{"formula": "gas-phase ion-pair formation e⁻ + Cu(acac)(N2) → Cu(acac)⁻ + N2⁺ + e⁻", "case": "acac: acetylacetonato", "xc": "ωB97M-V//ωB97X-D3(BJ)", "remark": "not checked against measurements", "thermochemical threshold at 0 K [eV]": 16.30}
{"formula": "near-interface V_As at the cation-terminated In0.5Ga0.5As(001)/Al2O3 interface", "case": "In0.5Ga0.5As side of interface 2 between the lower cation-terminated In0.5Ga0.5As(001) surface and Al2O3, depth 4.8 Å, site bonded to 2 Ga and 2 In", "xc": "HSE", "remark": "one site in one model; this method missed its lab check", "115In isotropic hyperfine interaction at the main spin-bearing atom, charge state +2 [MHz]": 1758.0}
{"formula": "wurtzite AlN containing 50 at.% scandium relative to total cations", "case": "film orientation (0001), +2% biaxial strain, Al24Sc24N48 simulation cell, one quasi-random structure", "xc": "r2SCAN+rVV10", "density (ρ) [g/cm3]": 3.502, "effective IR-active phonon frequency for E ⊥ c [cm⁻¹]": 577, "effective polar phonon frequency for E ∥ c [cm⁻¹]": 347}
{"formula": "(111) intrinsic stacking fault in a random fcc Ag0.25Au0.75 alloy", "case": "local composition same as the bulk alloy (unsegregated)", "xc": "r²SCAN", "remark": "rough", "expansion normal to the fault plane [Å]": 0.04}
{"formula": "free pair of neutral iodine and lutetium atoms", "case": "lowest state found, E_int/Vnn, with Vnn the nuclear repulsion energy", "xc": "scalar-relativistic r2SCAN", "remark": "not checked against measurements", "ratio of the interatomic potential to the unscreened nuclear Coulomb repulsion at 0.4 Å": 0.0607, "ratio of the interatomic potential to the unscreened nuclear Coulomb repulsion at 0.45 Å": 0.0469, "ratio of the interatomic potential to the unscreened nuclear Coulomb repulsion at 0.5 Å": 0.0370, "ratio of the interatomic potential to the unscreened nuclear Coulomb repulsion at 0.6 Å": 0.0240, "ratio of the interatomic potential to the unscreened nuclear Coulomb repulsion at 0.7 Å": 0.0160, "ratio of the interatomic potential to the unscreened nuclear Coulomb repulsion at 0.8 Å": 0.0108}
{"formula": "monoclinic hafnium dioxide", "sg": "P2_1/c, #14", "case": "lithium substituting for hafnium, M_tot = 3 μ_B at q = +2, M_tot = 2 μ_B at q = +1", "xc": "HISS", "remark": "the same atoms are lower as another defect; the spin is unsure; from an extrapolated curve; such values missed their lab check", "ΔE_rel at q = +2, initial geometry q = +1 [eV]": 1.33, "Huang–Rhys factor S for relaxation in charge state +2 from the geometry of charge state +1": 42}
{"formula": "5-layer WS2 film in the AbA/BcB/CaC/AbA/BcB configuration", "case": "registry given bottom first, anions in caps", "xc": "rev-vdW-DF2 with spin-orbit coupling", "remark": "not checked against measurements", "CB edge position (0.53 of the way from the zone centre to K) vs. top vacuum level [eV]": -4.544, "proportion of the conduction-band-edge state localised in layer 1 from the bottom [%]": 33, "proportion of the conduction-band-edge state localised in layer 2 from the bottom [%]": 39, "proportion of the conduction-band-edge state localised in layer 3 from the bottom [%]": 20, "proportion of the conduction-band-edge state localised in layer 4 from the bottom [%]": 6, "proportion of the conduction-band-edge state localised in layer 5 from the bottom [%]": 1}
{"formula": "gaseous HfCl4(NHMe2)", "case": "name: tetrachloro(dimethylamine)hafnium", "xc": "ωB97M-V//ωB97X-D3(BJ)", "remark": "not checked against measurements", "vertical IE [eV]": 10.88, "adiabatic ionization energy (cation is a weakly bound complex of fragments) [eV]": 8.97, "electron affinity (vertical) [eV]": 0.32, "adiabatic electron affinity EA_ad [eV]": 0.77, "E(neutral) − E(anion) at the anion's equilibrium geometry [eV]": 1.56}
{"formula": "amorphous SiO2 with 4.1 OH per nm²", "case": "MoOF4 adsorbed on a full inhibitor layer of acetic acid (bound by AcOH + OH* → C2H3O2* + H2O; 3.4 per nm²), 1.45 nm² cell, gas at 10 Pa", "xc": "transition-state theory on rev-vdW-DF2//r2SCAN+rVV10", "remark": "not checked against measurements; one patch of a glass that a learned potential made; the slab has a lower form; with estimated vibrations", "log₁₀ of the equilibrium fractional surface coverage of the undissociated molecule at 400 °C, reactions excluded": -7.3}
{"formula": "YCd3", "sg": "Cmcm", "case": "r2SCAN structure, axes c < a < b", "xc": "LAK", "ρλ along the a axis at constant λ [×10⁻¹⁶ Ω m²]": 20.9, "resistivity–mean free path product for transport along b, constant-λ approximation [×10⁻¹⁶ Ω m²]": 18.2, "(ρ₀λ)_c, constant mean free path [×10⁻¹⁶ Ω m²]": 11.8, "constant-mean-free-path ρλ (harmonic mean over the three principal axes) [×10⁻¹⁶ Ω m²]": 16.0}
{"formula": "gaseous SiCl2(NCMe)", "case": "name: (acetonitrile)dichlorosilicon", "xc": "ωB97M-V//ωB97X-D3(BJ)", "contribution of silicon 3s atomic orbitals to the molecular orbital that loses an electron on vertical ionization [%]": 34, "contribution of chlorine 3p atomic orbitals to the molecular orbital that loses an electron on vertical ionization [%]": 32, "contribution of silicon 3p atomic orbitals to the molecular orbital that loses an electron on vertical ionization [%]": 28, "RMS radius of the orbital vacated by vertical ionization [Å]": 1.9}
{"formula": "NH2/NH-terminated β-Si3N4(0001) (6.0 NH2 nm⁻², 6.0 NH nm⁻²)", "case": "band of the N-H stretch of hydrogen-bonded NH bonded to two Si (mixed with the N-H stretch of weakly hydrogen-bonded NH bonded to two Si; one mode per cell) at the reacting site after the step Mo(CO)6 → Mo(CO)5* + CO, simulation cell of 1.5 nm²", "xc": "r2SCAN+rVV10", "remark": "not checked against measurements; the product may have lower forms", "infrared intensity per cell for polarization perpendicular to the surface [km/mol]": 19}
{"formula": "gaseous In(NH2)", "case": "name: amidoindium", "xc": "binary-encounter-Bethe (BEB) theory on Hartree-Fock orbitals with an ωB97M-V threshold", "remark": "not checked against measurements", "maximum total electron-impact ionization cross section [Å²]": 7.11, "electron ionization (EI) cross-section peak energy [eV]": 72}
{"formula": "amorphous In-Ga mixed oxide with a molar In-to-Ga ratio of 1:1", "case": "Ga atom (bonded to 5 O; to 4 O without the defect; 3.80 Å from the defect) at an O vacancy holding one H (charge +1; as H on metal; the missing O was bonded to 2 In and 1 Ga; nearest metals In at 1.8 Å, In at 2.0 Å, Ga at 2.8 Å, In at 3.6 Å and Ga at 3.7 Å)", "xc": "LAK on r2SCAN geometries", "remark": "such values missed their lab check; a learned potential made the glass; includes a lasting rearrangement of the glass", "C_Q(⁷¹Ga) [MHz]": 18.1}
{"formula": "bixbyite In2O3(111) with a bridging hydroxyl coverage of 3.4 OH/nm²", "case": "reaction O-H* + Sn(NMe2)4 → O-Sn(NMe2)3* + HNMe2 (first ligand exchange), surface supercell of 1.78 nm²", "xc": "r2SCAN+rVV10", "r(Sn-O), bond formed, in the product geometry [Å]": 1.92}
{"formula": "gaseous SiClBrI", "case": "name: bromochloroiodosilyl radical", "xc": "binary-encounter-Bethe (BEB) theory on Hartree-Fock orbitals with an ωB97M-V threshold", "remark": "not checked against measurements", "maximum total electron-impact ionization cross section [Å²]": 14.8, "electron ionization (EI) cross-section peak energy [eV]": 60}